Relaxed structures from a DFT study of the P vacancy at the P core of the perfect 60° dislocation in InP (F-43m)

They can include metastable forms and reference structures, such as a clean host or a free molecule. Learned potentials proposed many of the starting structures, and made any amorphous part.

The defect in the dipole's cell (In288P287, charge -1), relaxed in r2SCAN:
575
Lattice="19.6787 -20.5315 -0.9592 23.5939 20.5315 0.4259 0 0 16.707" pbc="T T T"
P 25.769 -0.471 -0.327
P 16.694 -3.871 0.046
P 23.939 -3.849 -0.043
In 19.037 -2.981 -0.045
In 26.348 -2.991 -0.041
P 21.714 -7.257 0.13
P 29.092 -7.201 0.149
In 24.119 -6.41 0.102
P 31.575 -3.576 0.1
P 21.508 -17.536 0.199
In 23.97 -16.662 0.189
P 24.133 -14.093 0.218
In 26.582 -13.265 0.23
P 26.641 -10.676 0.198
In 21.778 -9.817 0.199
In 29.079 -9.82 0.226
In 16.903 -6.401 0.203
In 31.517 -6.236 0.2
In 16.804 -16.679 0.26
P 16.947 -14.125 0.327
In 19.344 -13.241 0.253
P 19.379 -10.685 0.255
In 12.168 -2.686 0.333
In 14.625 -9.834 0.384
P 14.552 -7.31 0.387
In 34.2 -2.894 0.41
P 12.244 -10.695 0.523
In 9.89 -6.42 0.623
P 42.126 -0.469 0.575
In 37.463 0.44 0.61
P 7.48 -7.241 0.744
P 9.934 -3.905 0.731
P 34.989 -0.413 0.693
P 37.996 2.961 0.762
In 5.373 -2.923 0.891
In 33.448 4.077 0.938
In 35.857 7.322 0.88
In 8.668 0.307 0.962
P 33.441 6.582 0.995
P 6.085 -0.447 1.098
In 1.306 0.463 1.094
P 31.091 3.193 1.069
In 31.051 10.765 1.095
P 9.194 2.867 1.187
In 28.674 7.391 1.171
P 28.652 9.919 1.198
In 11.765 3.572 1.301
P 11.768 6.223 1.271
P 26.327 6.442 1.303
In 14.182 7.173 1.329
P 14.205 9.798 1.265
P 21.486 9.813 1.342
In 16.638 10.653 1.328
In 23.885 10.696 1.302
P 16.722 13.242 1.329
P 23.956 13.252 1.337
In 26.353 14.159 1.281
In 26.454 3.894 1.359
P 19.113 6.389 1.391
In 21.516 7.252 1.372
In 19.167 14.084 1.364
P 19.395 16.649 1.43
P 26.554 16.705 1.375
In 21.855 17.541 1.429
P 16.865 2.942 1.474
P 24.116 2.967 1.477
In 19.262 3.827 1.484
P 15.059 -0.542 1.643
P 29.325 -0.419 1.722
In 17.364 0.414 1.721
In 24.537 0.432 1.727
P 22.178 -0.459 1.751
In 22.667 -2.988 2.02
In 31.419 0.871 2.031
P 20.288 -3.85 2.058
P 27.684 -3.807 2.083
In 30.123 -2.897 2.127
P 25.377 -7.247 2.202
In 20.489 -6.4 2.213
In 27.8 -6.388 2.22
In 15.519 -3.014 2.162
P 17.93 -17.571 2.339
In 20.351 -16.66 2.292
P 20.52 -14.102 2.337
In 22.939 -13.234 2.307
P 22.991 -10.668 2.289
P 30.277 -10.74 2.328
In 18.189 -9.816 2.346
In 25.414 -9.822 2.278
P 18.11 -7.272 2.29
P 32.73 -7.175 2.312
In 15.804 -13.227 2.425
P 13.2 -3.911 2.407
P 15.807 -10.69 2.46
In 13.365 -6.423 2.474
In 35.2 -6.398 2.454
P 35.387 -3.816 2.504
In 11.049 -9.857 2.615
In 37.905 -2.995 2.562
P 11.017 -7.349 2.68
P 38.554 -0.486 2.69
In 41.007 0.431 2.668
In 6.306 -6.41 2.848
In 34.045 0.689 2.825
In 8.816 -3.117 2.867
In 36.947 3.932 2.863
P 6.41 -3.879 2.962
P 34.555 3.171 3.004
P 37.01 6.458 2.953
In 32.262 7.403 3.096
P 9.585 -0.677 3.202
P 2.457 -0.429 3.166
In 4.947 0.455 3.177
P 5.473 2.992 3.236
In 29.917 4.067 3.167
P 29.873 6.575 3.245
P 32.224 9.915 3.164
In 7.987 3.78 3.258
P 8.1 6.372 3.281
In 10.566 7.164 3.344
In 13.004 10.726 3.338
In 27.456 10.745 3.297
P 13.147 2.839 3.425
P 15.454 6.364 3.442
In 25.118 7.291 3.393
P 17.862 9.807 3.425
P 25.078 9.841 3.382
In 20.282 10.665 3.432
P 20.364 13.231 3.449
P 27.5 13.281 3.356
In 22.783 14.114 3.433
P 27.651 3.018 3.453
In 15.561 3.775 3.526
P 22.74 6.402 3.463
In 17.873 7.229 3.473
P 23.011 16.67 3.507
In 25.437 17.592 3.472
In 13.647 0.269 3.564
P 20.524 2.968 3.593
In 22.9 3.848 3.552
P 18.607 -0.459 3.846
In 20.962 0.43 3.824
In 28.083 0.505 3.772
P 25.77 -0.469 3.852
P 23.942 -3.847 4.133
In 19.075 -2.982 4.14
In 26.351 -2.99 4.137
P 16.737 -3.891 4.248
P 21.716 -7.256 4.307
P 29.093 -7.198 4.326
In 24.121 -6.409 4.278
P 31.576 -3.574 4.277
P 21.511 -17.534 4.373
In 16.803 -16.677 4.434
In 23.972 -16.662 4.364
P 24.135 -14.092 4.394
In 26.584 -13.265 4.404
In 19.342 -13.238 4.429
P 19.379 -10.683 4.43
P 26.643 -10.675 4.373
In 21.778 -9.816 4.375
In 29.08 -9.816 4.404
In 16.916 -6.425 4.388
In 31.519 -6.235 4.377
P 11.457 -0.654 4.39
P 16.946 -14.124 4.502
In 14.62 -9.826 4.555
P 14.549 -7.298 4.553
In 12.098 -3.111 4.56
In 34.201 -2.896 4.585
P 12.238 -10.685 4.689
P 42.135 -0.466 4.745
In 9.831 -6.584 4.796
In 37.463 0.441 4.784
P 7.416 -7.313 4.924
P 9.811 -4.099 4.936
P 34.994 -0.416 4.868
P 37.995 2.962 4.938
In 5.376 -2.927 5.07
In 33.448 4.081 5.113
In 35.855 7.33 5.053
P 31.09 3.195 5.243
P 33.44 6.587 5.168
P 6.062 -0.443 5.279
In 8.604 0.4 5.27
In 1.323 0.462 5.255
In 28.662 7.366 5.349
In 31.021 10.706 5.272
P 9.221 2.915 5.362
P 14.209 9.821 5.445
P 28.623 9.889 5.376
In 11.805 3.603 5.483
In 26.45 3.886 5.536
P 11.776 6.251 5.453
P 26.315 6.43 5.479
In 14.189 7.202 5.513
P 21.49 9.815 5.519
In 16.644 10.668 5.508
In 23.889 10.697 5.478
P 16.725 13.254 5.507
P 23.958 13.253 5.513
In 19.172 14.091 5.541
In 26.355 14.159 5.457
P 26.556 16.706 5.547
P 16.868 2.955 5.65
P 19.12 6.39 5.57
In 21.522 7.253 5.551
P 19.399 16.655 5.605
In 21.859 17.546 5.601
P 24.112 2.962 5.654
In 19.271 3.824 5.665
P 14.96 -0.547 5.75
P 22.193 -0.463 5.945
P 29.324 -0.419 5.9
In 17.298 0.408 5.869
In 24.548 0.431 5.914
P 20.302 -3.855 6.247
In 22.68 -2.992 6.204
In 31.422 0.868 6.192
P 27.686 -3.808 6.262
In 15.511 -3.018 6.307
In 30.124 -2.897 6.305
P 25.378 -7.245 6.378
In 20.495 -6.405 6.393
In 27.802 -6.389 6.399
P 17.928 -17.57 6.513
In 20.349 -16.659 6.464
P 20.52 -14.101 6.511
In 22.938 -13.231 6.48
P 22.991 -10.665 6.465
P 30.278 -10.733 6.509
In 18.191 -9.825 6.526
In 25.415 -9.821 6.454
P 18.118 -7.281 6.476
P 32.73 -7.169 6.491
In 15.803 -13.228 6.599
P 15.805 -10.691 6.63
In 35.201 -6.393 6.633
In 13.367 -6.477 6.666
P 13.221 -3.96 6.663
P 35.387 -3.812 6.682
In 37.904 -2.993 6.737
In 11.049 -9.889 6.802
In 41.002 0.433 6.834
P 11.013 -7.384 6.869
P 38.55 -0.484 6.865
In 6.29 -6.428 7.032
In 34.045 0.687 6.996
In 36.946 3.933 7.038
P 6.378 -3.896 7.15
In 8.784 -3.157 7.057
P 37.007 6.46 7.126
P 34.554 3.17 7.178
P 2.446 -0.427 7.341
In 29.915 4.057 7.346
In 32.259 7.388 7.276
P 32.219 9.898 7.344
P 9.53 -0.714 7.41
In 4.928 0.459 7.361
P 5.477 2.994 7.409
In 7.992 3.791 7.448
P 29.868 6.564 7.424
P 8.102 6.38 7.46
In 10.569 7.175 7.529
In 13.004 10.735 7.52
In 27.447 10.735 7.477
P 27.484 13.271 7.537
P 13.142 2.839 7.606
P 27.647 3.013 7.631
P 15.452 6.365 7.619
P 22.736 6.396 7.643
In 17.873 7.229 7.649
In 25.114 7.284 7.573
P 17.862 9.807 7.602
P 25.069 9.834 7.562
In 20.282 10.664 7.609
P 20.364 13.231 7.626
In 22.782 14.113 7.609
In 25.435 17.59 7.646
In 13.576 0.26 7.702
In 15.557 3.775 7.707
In 22.897 3.841 7.731
P 23.009 16.669 7.68
P 20.52 2.965 7.776
P 18.564 -0.459 7.997
P 25.773 -0.471 8.038
In 20.931 0.423 7.99
In 28.086 0.503 7.954
P 23.946 -3.85 8.317
In 19.061 -2.98 8.311
In 26.354 -2.992 8.317
P 16.721 -3.886 8.41
P 21.507 -17.535 8.544
In 23.967 -16.653 8.534
P 21.718 -7.26 8.488
P 29.094 -7.202 8.506
In 24.123 -6.412 8.458
P 31.577 -3.576 8.456
In 16.803 -16.679 8.612
P 24.133 -14.086 8.567
In 26.583 -13.259 8.582
In 19.343 -13.245 8.607
P 19.38 -10.69 8.609
P 26.642 -10.671 8.55
In 21.779 -9.82 8.554
In 29.082 -9.821 8.589
In 16.911 -6.423 8.562
In 31.519 -6.236 8.558
P 11.403 -0.641 8.587
P 16.945 -14.125 8.678
In 14.625 -9.849 8.735
P 14.555 -7.324 8.74
In 12.057 -3.092 8.775
In 34.201 -2.893 8.765
P 12.241 -10.701 8.875
P 42.115 -0.468 8.915
In 9.825 -6.6 8.98
P 34.989 -0.411 9.046
In 37.463 0.442 8.963
P 7.409 -7.323 9.104
P 9.789 -4.114 9.128
P 37.994 2.963 9.115
In 35.856 7.316 9.234
In 5.353 -2.93 9.258
In 33.448 4.072 9.291
P 33.439 6.577 9.348
In 1.29 0.466 9.419
P 31.091 3.185 9.421
In 31.016 10.695 9.449
P 6.031 -0.446 9.46
In 8.584 0.372 9.496
P 9.209 2.895 9.541
In 28.657 7.36 9.526
P 11.772 6.24 9.632
P 14.207 9.815 9.623
P 28.618 9.882 9.554
In 26.343 14.153 9.638
In 11.791 3.588 9.672
In 26.444 3.879 9.715
P 19.112 6.384 9.748
P 26.31 6.424 9.658
In 14.184 7.194 9.694
In 21.514 7.246 9.729
P 21.483 9.809 9.697
In 16.642 10.663 9.686
In 23.881 10.692 9.657
P 16.723 13.249 9.684
P 23.948 13.247 9.691
In 19.17 14.088 9.718
P 26.538 16.7 9.726
P 16.853 2.948 9.83
P 24.105 2.958 9.835
In 19.257 3.817 9.846
P 19.394 16.652 9.78
In 21.854 17.541 9.775
P 14.933 -0.551 9.903
In 17.272 0.396 10.04
P 22.163 -0.465 10.118
P 29.328 -0.422 10.079
In 24.526 0.425 10.088
P 20.29 -3.853 10.418
P 27.687 -3.81 10.44
In 22.669 -2.992 10.377
In 31.422 0.866 10.39
In 15.501 -3.013 10.476
In 30.125 -2.9 10.484
In 20.352 -16.665 10.643
P 22.991 -10.671 10.644
In 25.414 -9.825 10.634
P 18.114 -7.281 10.649
P 25.378 -7.249 10.558
In 20.49 -6.404 10.569
In 27.801 -6.39 10.576
P 17.929 -17.573 10.69
P 20.52 -14.106 10.69
In 22.939 -13.238 10.661
P 30.279 -10.755 10.691
In 18.19 -9.826 10.702
P 32.729 -7.18 10.669
In 15.804 -13.232 10.78
P 15.806 -10.696 10.816
In 13.365 -6.487 10.842
In 35.199 -6.4 10.812
P 13.22 -3.974 10.834
P 35.388 -3.818 10.859
In 37.906 -2.997 10.916
In 11.048 -9.893 10.983
P 38.555 -0.487 11.042
In 41.01 0.429 11.019
P 11.01 -7.389 11.053
In 6.284 -6.432 11.211
In 34.049 0.688 11.182
In 36.947 3.931 11.219
P 6.363 -3.902 11.329
In 8.769 -3.157 11.253
P 37.008 6.458 11.31
P 34.555 3.171 11.359
P 2.392 -0.428 11.506
In 4.847 0.477 11.502
In 29.915 4.055 11.521
In 32.258 7.384 11.453
P 32.218 9.894 11.521
P 9.477 -0.713 11.644
P 5.46 2.997 11.577
In 7.979 3.79 11.623
P 8.096 6.378 11.633
P 29.867 6.562 11.599
In 10.572 7.141 11.722
P 25.064 9.828 11.74
In 13.001 10.72 11.702
In 27.441 10.73 11.655
P 27.478 13.265 11.715
P 13.124 2.814 11.793
P 27.647 3.011 11.807
P 15.442 6.351 11.8
P 22.728 6.389 11.822
In 17.861 7.218 11.828
In 25.106 7.279 11.751
P 17.855 9.797 11.78
In 20.275 10.657 11.787
P 20.357 13.224 11.804
In 22.775 14.107 11.789
In 25.417 17.585 11.824
In 13.573 0.234 11.891
In 15.534 3.76 11.889
In 22.884 3.833 11.911
P 22.995 16.664 11.858
P 20.504 2.959 11.958
In 28.08 0.499 12.126
P 18.523 -0.463 12.185
P 25.767 -0.475 12.205
In 20.898 0.416 12.17
P 23.939 -3.851 12.49
In 19.053 -2.979 12.484
In 26.349 -2.995 12.492
In 24.12 -6.412 12.633
P 16.718 -3.891 12.572
P 31.578 -3.577 12.633
P 21.507 -17.538 12.727
In 23.97 -16.668 12.719
P 24.133 -14.097 12.748
P 26.642 -10.678 12.728
In 21.778 -9.82 12.731
P 21.715 -7.259 12.663
P 29.093 -7.203 12.681
In 16.907 -6.425 12.736
In 31.518 -6.238 12.733
P 11.389 -0.66 12.735
In 16.806 -16.681 12.79
In 26.581 -13.268 12.761
In 19.344 -13.243 12.784
P 19.378 -10.688 12.787
In 29.08 -9.821 12.76
P 16.947 -14.128 12.857
In 14.622 -9.84 12.916
P 14.549 -7.316 12.925
In 12.04 -3.107 12.936
In 34.203 -2.897 12.941
P 12.238 -10.693 13.061
P 42.124 -0.471 13.103
In 37.469 0.438 13.14
In 9.823 -6.584 13.16
P 34.999 -0.418 13.224
P 7.411 -7.323 13.278
P 9.77 -4.107 13.324
P 37.997 2.96 13.293
In 5.334 -2.939 13.437
In 35.855 7.323 13.414
In 33.448 4.078 13.47
P 33.439 6.583 13.528
P 5.899 -0.438 13.598
In 1.308 0.462 13.621
P 31.09 3.194 13.599
In 31.016 10.698 13.625
In 8.395 0.324 13.715
P 9.148 2.85 13.705
In 28.659 7.361 13.702
P 28.619 9.882 13.73
P 11.762 6.161 13.821
P 26.312 6.424 13.834
P 14.199 9.784 13.803
In 23.877 10.686 13.837
In 26.341 14.149 13.818
In 11.738 3.457 13.88
In 26.446 3.88 13.889
P 19.1 6.368 13.926
In 14.161 7.151 13.88
In 21.504 7.238 13.909
P 21.478 9.801 13.875
In 16.631 10.646 13.865
P 16.718 13.236 13.862
P 23.945 13.242 13.87
In 19.164 14.081 13.897
P 26.523 16.695 13.905
P 16.827 2.923 14.01
P 24.109 2.957 14.008
In 19.234 3.801 14.029
P 19.393 16.646 13.96
In 21.853 17.54 13.959
P 14.844 -0.55 14.16
In 17.202 0.37 14.236
P 22.172 -0.467 14.279
P 29.325 -0.42 14.253
In 24.531 0.425 14.258
In 31.423 0.866 14.544
P 20.283 -3.851 14.594
P 27.685 -3.809 14.615
In 15.479 -3.014 14.621
In 22.663 -2.994 14.553
P 25.377 -7.248 14.733
In 20.487 -6.401 14.743
In 30.123 -2.898 14.658
In 20.352 -16.663 14.823
In 22.939 -13.237 14.836
P 22.991 -10.67 14.82
In 25.413 -9.824 14.808
P 18.11 -7.275 14.827
P 32.728 -7.179 14.844
In 27.799 -6.39 14.751
P 17.93 -17.573 14.869
P 20.52 -14.104 14.867
P 30.276 -10.749 14.86
In 18.189 -9.82 14.879
In 15.805 -13.231 14.956
P 15.807 -10.695 14.992
In 13.353 -6.461 15.025
In 35.199 -6.4 14.987
P 13.199 -3.954 15.013
P 35.387 -3.818 15.037
In 37.904 -2.997 15.093
In 11.045 -9.872 15.167
P 11.006 -7.367 15.237
P 38.555 -0.488 15.223
In 41.008 0.429 15.199
In 34.046 0.686 15.35
In 6.307 -6.4 15.383
In 8.782 -2.977 15.407
In 36.947 3.93 15.394
P 6.41 -3.872 15.495
P 34.555 3.168 15.535
P 37.009 6.456 15.485
P 9.702 -0.636 15.611
In 32.259 7.396 15.633
P 2.425 -0.431 15.71
In 4.901 0.458 15.743
In 29.915 4.062 15.701
P 32.219 9.907 15.7
P 5.468 2.989 15.768
In 7.99 3.78 15.798
P 8.095 6.371 15.815
P 29.87 6.57 15.778
In 27.454 10.745 15.832
In 10.566 7.152 15.87
In 25.115 7.287 15.926
P 25.076 9.837 15.916
In 13.001 10.721 15.871
P 27.501 13.28 15.89
P 13.029 2.545 16.013
P 27.649 3.016 15.984
P 15.406 6.251 15.975
P 22.738 6.396 15.996
In 17.823 7.17 16.002
P 17.84 9.762 15.956
In 20.26 10.641 15.963
P 20.352 13.212 15.98
In 22.771 14.103 15.966
P 22.999 16.661 16.04
In 25.423 17.585 16.012
P 20.518 2.961 16.126
In 15.445 3.614 16.072
In 22.895 3.84 16.083
P 18.559 -0.46 16.338
In 13.382 -0.162 16.288
In 20.925 0.418 16.331
In 28.083 0.504 16.302
